DFT results

When Sc at the Σ11(332)[1-10] STGB in bcc Mo (dopant on Mo site, 1.07 dopant atoms/nm²) is calculated with DFT-r2SCAN, the nearest-neighbour Sc–Mo spacing (minimum) is 2.80 angstrom, the scandium solute charge by Bader partitioning is 1.44 e and the extra boundary-normal displacement of the grains compared with the clean boundary (positive = expansion) is 0.02 angstrom.